gaseous Ru(OH)2, name: dihydroxoruthenium by binary-encounter-Bethe (BEB) theory on Hartree-Fock orbitals with an ωB97M-V threshold (remark: not checked against measurements; Hartree-Fock's electronic state may differ from DFT's) => total EI cross section (70 eV) 8.28 Å², total EI cross section (100 eV) 8.42 Å², total EI cross section (200 eV) 7.20 Å², total EI cross section (500 eV) 4.50 Å², total EI cross section (1000 eV) 2.80 Å²